Q: What does perturbation theory (r2SCAN) give for rhombohedral Sb₂TeS₂ (space group R3m)?
A: The ion-clamped dielectric constant passed to AMSET is 20.6.